DFT results

amorphous In-Ga oxide (In:Ga = 2:1), O atom (bonded to 2 In and 1 Ga; 3.00 Å from the defect) at an O vacancy holding two H (charge +2; as one H on metal and a hydroxyl; the missing O was bonded to 1 In and 2 Ga; nearest metals Ga at 2.0 Å, Ga at 2.1 Å, In at 2.4 Å, In at 3.0 Å and Ga at 3.7 Å) / DFT-r2SCAN (remark: not checked against measurements; a learned potential made the glass; without the cell's charged background, about 0.2 eV higher per unit of positive charge; with the core hole its sign may differ) / initial-state O 1s core-level binding energy shift relative to the O average in the defect-free film: 0.13 eV / initial-state ΔBE(O 1s) vs. the same atom without the defect: 0.12 eV
In-Ga-O in the amorphous phase (In:Ga at. ratio 1:2), O atom (bonded to 1 In and 3 Ga; 2.41 Å from the defect) at interstitial H (charge -1; as H on metal; nearest metals Ga at 1.7 Å, In at 1.9 Å, Ga at 3.1 Å, Ga at 3.2 Å and In at 3.2 Å) / DFT-r2SCAN (remark: not checked against measurements; a learned potential made the glass; usually not the lowest form at this charge; includes a lasting rearrangement of the glass; without the cell's charged background, about 0.2 eV higher per unit of positive charge; with the core hole its sign may differ) / initial-state O 1s core-level binding energy shift relative to the O average in the defect-free film: 0.07 eV / initial-state ΔBE(O 1s) vs. the same atom without the defect: 0.01 eV
amorphous oxide with a metal composition of In:Ga:Zn = 1:2:1, O atom (bonded to 1 In, 1 Ga and 2 Zn; 3.43 Å from the defect) at interstitial H (charge -1; as a hydroxyl; nearest metals Ga at 2.5 Å, Ga at 2.5 Å, Ga at 2.8 Å, In at 2.8 Å and In at 3.0 Å) / DFT-r2SCAN (remark: not checked against measurements; a learned potential made the glass; it may ionize in a larger cell; metals trap two of the electrons, and in HSE06 such forms are almost never as stable as charge +1; includes a lasting rearrangement of the glass; without the cell's charged background, about 0.2 eV higher per unit of positive charge; with the core hole its sign may differ) / initial-state O 1s core-level binding energy shift relative to the O average in the defect-free film: 0.52 eV / initial-state ΔBE(O 1s) vs. the same atom without the defect: 0.08 eV
Ga-Zn-O in the amorphous phase (Ga:Zn at. ratio 1:1), O atom (bonded to 1 Ga and 2 Zn; 3.83 Å from the defect) at interstitial H (charge +1; as a hydroxyl; nearest metals Zn at 2.5 Å, Ga at 2.5 Å, Zn at 2.5 Å, Zn at 2.6 Å and Ga at 2.8 Å) / DFT-r2SCAN (remark: not checked against measurements; a learned potential made the glass; includes a lasting rearrangement of the glass; without the cell's charged background, about 0.2 eV higher per unit of positive charge; with the core hole its sign may differ) / initial-state O 1s core-level binding energy shift relative to the O average in the defect-free film: -0.14 eV / initial-state ΔBE(O 1s) vs. the same atom without the defect: -0.07 eV
Ga-Zn-O in the amorphous phase (Ga:Zn at. ratio 5:1), O atom (bonded to 2 Ga and 1 Zn; 2.94 Å from the defect) at an O vacancy (charge +2; the missing O was bonded to 2 Ga and 1 Zn; nearest metals Ga at 2.1 Å, Ga at 2.5 Å, Zn at 2.6 Å, Ga at 2.9 Å and Ga at 3.3 Å) / DFT-r2SCAN (remark: not checked against measurements; a learned potential made the glass; includes a lasting rearrangement of the glass; without the cell's charged background, about 0.2 eV higher per unit of positive charge; with the core hole its sign may differ) / initial-state O 1s core-level binding energy shift relative to the O average in the defect-free film: 0.14 eV / initial-state ΔBE(O 1s) vs. the same atom without the defect: 0.28 eV
amorphous oxide with a metal composition of In:Ga:Zn = 3:1:2, O atom (bonded to 1 Ga and 2 Zn; 3.49 Å from the defect) at interstitial H (charge -1; as H on metal; nearest metals Ga at 1.7 Å, In at 1.9 Å, In at 2.3 Å, Zn at 3.2 Å and Ga at 3.5 Å) / DFT-r2SCAN (remark: not checked against measurements; a learned potential made the glass; usually not the lowest form at this charge; without the cell's charged background, about 0.2 eV higher per unit of positive charge; with the core hole its sign may differ) / initial-state O 1s core-level binding energy shift relative to the O average in the defect-free film: -0.16 eV / initial-state ΔBE(O 1s) vs. the same atom without the defect: 0.10 eV
amorphous oxide with a metal composition of In:Ga:Zn = 3:1:1, O atom (bonded to 1 In and 2 Ga; 2.86 Å from the defect) at an O vacancy (charge +2; the missing O was bonded to 2 In, 1 Ga and 1 Zn; nearest metals Zn at 2.3 Å, In at 2.5 Å, In at 2.7 Å, Ga at 2.9 Å and In at 3.1 Å) / DFT-r2SCAN (remark: not checked against measurements; a learned potential made the glass; without the cell's charged background, about 0.2 eV higher per unit of positive charge; with the core hole its sign may differ) / initial-state O 1s core-level binding energy shift relative to the O average in the defect-free film: 0.22 eV / initial-state ΔBE(O 1s) vs. the same atom without the defect: 0.37 eV
amorphous oxide with a metal composition of In:Ga:Zn = 2:3:1, O atom (bonded to 1 In and 2 Ga; to 2 In and 2 Ga without the defect; 2.29 Å from the defect) at an O vacancy holding one H (charge +1; as H on metal; the missing O was bonded to 2 In and 2 Ga; nearest metals Ga at 1.9 Å, Ga at 2.4 Å, In at 2.4 Å, In at 2.8 Å and In at 3.4 Å) / DFT-r2SCAN (remark: not checked against measurements; a learned potential made the glass; without the cell's charged background, about 0.2 eV higher per unit of positive charge; with the core hole its sign may differ) / initial-state O 1s core-level binding energy shift relative to the O average in the defect-free film: -0.30 eV / initial-state ΔBE(O 1s) vs. the same atom without the defect: 0.17 eV
amorphous oxide with a metal composition of In:Ga:Zn = 10:1:1, O atom (bonded to 3 In and 1 Ga; to 2 In and 1 Ga without the defect; 2.65 Å from the defect) at interstitial H (charge -1; as H on metal; nearest metals In at 1.9 Å, In at 2.2 Å, Ga at 2.9 Å, Zn at 2.9 Å and In at 3.1 Å) / DFT-r2SCAN (remark: not checked against measurements; a learned potential made the glass; usually not the lowest form at this charge; without the cell's charged background, about 0.2 eV higher per unit of positive charge; with the core hole its sign may differ) / initial-state O 1s core-level binding energy shift relative to the O average in the defect-free film: 0.18 eV / initial-state ΔBE(O 1s) vs. the same atom without the defect: 0.07 eV
In-Zn-O in the amorphous phase (In:Zn at. ratio 1:5), O atom (bonded to 4 Zn; 2.89 Å from the defect) at an O vacancy with one H 3.5 Å away (charge -1; as H on metal; the missing O was bonded to 1 In and 3 Zn; the metals nearest to the vacant site are In at 1.6 Å, Zn at 1.9 Å, Zn at 2.6 Å, Zn at 2.6 Å and Zn at 3.0 Å) / DFT-r2SCAN (remark: not checked against measurements; a learned potential made the glass; metals trap two of the electrons, and in HSE06 such forms are almost never as stable as charge +1; includes a lasting rearrangement of the glass; without the cell's charged background, about 0.2 eV higher per unit of positive charge; with the core hole its sign may differ) / initial-state O 1s core-level binding energy shift relative to the O average in the defect-free film: 0.50 eV / initial-state ΔBE(O 1s) vs. the same atom without the defect: -0.08 eV
amorphous oxide with a metal composition of In:Ga:Zn = 2:1:3, O atom (bonded to 1 In and 2 Zn; 3.55 Å from the defect) at interstitial H (charge -1; as H on metal; nearest metals Ga at 1.6 Å, In at 2.1 Å, In at 2.9 Å, Zn at 3.4 Å and Ga at 3.7 Å) / DFT-r2SCAN (remark: not checked against measurements; a learned potential made the glass; usually not the lowest form at this charge; includes a lasting rearrangement of the glass; without the cell's charged background, about 0.2 eV higher per unit of positive charge; with the core hole its sign may differ) / initial-state O 1s core-level binding energy shift relative to the O average in the defect-free film: -0.36 eV / initial-state ΔBE(O 1s) vs. the same atom without the defect: -0.03 eV
In-Zn-O in the amorphous phase (In:Zn at. ratio 1:3), O atom (bonded to 1 In and 3 Zn; 2.79 Å from the defect) at interstitial H (charge +1; as a hydroxyl; nearest metals Zn at 2.3 Å, Zn at 2.5 Å, In at 2.6 Å, In at 2.9 Å and Zn at 2.9 Å) / DFT-r2SCAN (remark: not checked against measurements; a learned potential made the glass; includes a lasting rearrangement of the glass; without the cell's charged background, about 0.2 eV higher per unit of positive charge; with the core hole its sign may differ) / initial-state O 1s core-level binding energy shift relative to the O average in the defect-free film: -0.08 eV / initial-state ΔBE(O 1s) vs. the same atom without the defect: 0.00 eV